{"formula": "amorphous InGaZnO4 (a-InGaZnO4)", "case": "In atom (bonded to 6 O; 3.23 Å from the defect) at interstitial H (charge -1; as H on metal; nearest metals Zn at 1.6 Å, Zn at 1.7 Å, In at 3.2 Å, In at 3.2 Å and Ga at 3.3 Å)", "xc": "r2SCAN meta-GGA", "remark": "such values missed their lab check, which had only other elements; a learned potential made the glass; usually not the lowest form at this charge", "QCC C_Q for In-115 [MHz]": 323, "η (EFG)": 0.85}